First-principles data

Formula  System  Theory  Remark  ¹⁷O quadrupole coupling constant (C_Q) [MHz]  Quadrupolar asymmetry
amorphous InGaZnO4  O atom (bonded to 1 In and 2 Ga; 2.61 Å from the defect) at interstitial H (charge -1; as a hydroxyl; nearest metals Ga at 2.3 Å, In at 2.4 Å, Ga at 2.4 Å, Ga at 2.6 Å and In at 3.0 Å)  r2SCAN  such values missed their lab check; a learned potential made the glass; metals trap two of the electrons, and in HSE06 such forms are almost never as stable as charge +1; includes a lasting rearrangement of the glass  4.69  0.47